Calculated properties

compound, system, theory, remark, isotropic static electronic polarizability [Å3]
gaseous InH(NEtMe), name: (ethylmethylamido)hydridoindium, ωB97M-V without VV10//ωB97X-D3(BJ), not checked against measurements, 14.1
gaseous Mo(PF3)5, name: pentakis(trifluorophosphine)molybdenum, ωB97M-V without VV10//ωB97X-D3(BJ), not checked against measurements, 24.0
gaseous Zr(SMe)4, name: tetrakis(methanethiolato)zirconium, ωB97M-V without VV10//ωB97X-D3(BJ), not checked against measurements, 26.8
gaseous ZnCl2(CO), name: carbonyldichlorozinc, ωB97M-V without VV10//ωB97X-D3(BJ), not checked against measurements, 9.63
gaseous Ni(acac), name: (acetylacetonato)nickel, ωB97M-V without VV10//ωB97X-D3(BJ), not checked against measurements, 14.4
gaseous PO2(OH), name: hydroxodioxophosphorus, ωB97M-V without VV10//ωB97X-D3(BJ), not checked against measurements, 4.62
gaseous RuF3(NH2), name: amidotrifluororuthenium, ωB97M-V without VV10//ωB97X-D3(BJ), not checked against measurements; a ground state's spin is unsure, 8.26
gaseous BMe2(StBu), name: (tert-butanethiolato)dimethylborane, ωB97M-V without VV10//ωB97X-D3(BJ), not checked against measurements, 16.8
gaseous SiH2(OMe)2, name: dimethoxysilane, ωB97M-V without VV10//ωB97X-D3(BJ), not checked against measurements, 8.86
gaseous CoCl2(NCMe), name: (acetonitrile)dichlorocobalt, ωB97M-V without VV10//ωB97X-D3(BJ), not checked against measurements, 12.9
gaseous C2H3, name: vinyl radical, ωB97M-V without VV10//ωB97X-D3(BJ), not checked against measurements, 4.03
gaseous Se(NHMe)2, name: bis(methylamido)selenium, ωB97M-V without VV10//ωB97X-D3(BJ), not checked against measurements, 10.9
gaseous HfMe3, name: trimethylhafnium, ωB97M-V without VV10//ωB97X-D3(BJ), not checked against measurements, 14.5
gaseous Zr(SH)3, name: tris(sulfanyl)zirconium, ωB97M-V without VV10//ωB97X-D3(BJ), not checked against measurements, 17.0
gaseous CuCp2, name: bis(cyclopentadienyl)copper, ωB97M-V without VV10//ωB97X-D3(BJ), not checked against measurements, 22.1
gaseous MoO2H, name: hydridodioxomolybdenum, ωB97M-V without VV10//ωB97X-D3(BJ), not checked against measurements, 7.05
gaseous AlMe3(C2H4), name: (ethylene)trimethylaluminium, ωB97M-V without VV10//ωB97X-D3(BJ), not checked against measurements, 13.9
gaseous SiCpF2, name: (cyclopentadienyl)difluorosilicon, ωB97M-V without VV10//ωB97X-D3(BJ), not checked against measurements, 12.3
gaseous TeHCl, name: chlorohydridotellurium, ωB97M-V without VV10//ωB97X-D3(BJ), not checked against measurements, 8.23
gaseous NiI, name: nickel monoiodide, ωB97M-V without VV10//ωB97X-D3(BJ), not checked against measurements, 9.59
gaseous CrBr3, name: chromium tribromide, ωB97M-V without VV10//ωB97X-D3(BJ), not checked against measurements, 15.6
gaseous CoCp(C2H4), name: (cyclopentadienyl)(ethylene)cobalt, ωB97M-V without VV10//ωB97X-D3(BJ), not checked against measurements, 16.0
gaseous Ti(NH2)3, name: triamidotitanium, ωB97M-V without VV10//ωB97X-D3(BJ), not checked against measurements, 10.2
gaseous Hf(NCO)2, name: bis(isocyanato)hafnium, ωB97M-V without VV10//ωB97X-D3(BJ), not checked against measurements, 16.7